LAK predicts that Ba₂PdH₄ [I4/mmm] has a ΔHf of -0.66 eV per atom.

HSE predicts that Na₂MoO₂Te₂ [C2/c] (remark: without LO-TO splitting) has a highest phonon wavenumber at q = 0 (without LO–TO splitting) of 938 cm⁻¹.

PET-OMat-S (machine-learned potential) gives NiPdIn4 [P4/mmm] a second-order elastic constant C44 of 26.70 GPa, a Poisson's ratio from the Hill-averaged bulk and shear moduli of 0.340, a polycrystalline P-wave velocity of 3.656 km s⁻¹, a transverse sound velocity vt of the polycrystalline aggregate of 1.802 km s⁻¹ and a Debye temperature from elastic constants of 217.1 K.

SCAN gives Li₃Tl [Fm3̄m] (+0.5% biaxial strain in the (111) plane) a computed energy gap of 0.00 eV.

MS0 gives Zn2Ge2P3Sb [C2] (-3.6% uniaxial strain along [010], other dimensions held) a computed min. direct gap of 1.144 eV.

HSE predicts that Ba₄NiZn [P4/mmm] has a mean atomic volume of 41.5 Å^3/atom.

MS1 gives HfNb2Si6 [C222] a N(E) within ~0.2 eV of EF of 0.217 states/eV per atom.

HSE gives In₂Te₃ [R3̄c] a N(E) within ~0.2 eV of EF of 0.094 states/eV per atom.

HSE gives AgPt₇Ge₂ [Cm] a computed energy gap of 0.00 eV.

PET-OMat-S (machine-learned potential) gives Cd₄SnSe₅ [I4/mmm] a bulk modulus K of 55 GPa.

HSE gives AgCuGa₂O₄ [P6̄m2] (at 3 GPa) (remark: without LO-TO splitting) a highest phonon wavenumber at q = 0 (without LO–TO splitting) of 761 cm⁻¹.

r²SCAN+D3(BJ) predicts that NbMo₃Se₇Te [P3m1] (at 4.5 GPa) has a mean atomic volume of 19.8 Å^3/atom.

r²SCAN gives MgSn₃ [Pm3̄m] a volumetric mass density of 6.224 g/cm³, an average distance from each atom to its closest neighbor of 3.298 Å, a unit-cell parameter a of 4.665 Å and a ⟨d⟩ from the Sn site to its 12 NNs of 3.298 Å.

DFT-LDA gives In₂Al₂AsSb₃ [P4̄m2] a bulk modulus K of 56 GPa.

PET-OMat-S (machine-learned potential) predicts that LiAg2SbS4 [I-4] (+1% uniaxial strain along [110]) (remark: without LO-TO splitting) has a highest phonon wavenumber at q = 0 (without LO–TO splitting) of 341 cm⁻¹.

rMS-RPBEl gives Sc₂PdCu [P4/mmm] a mean atomic volume of 17.8 Å^3/atom.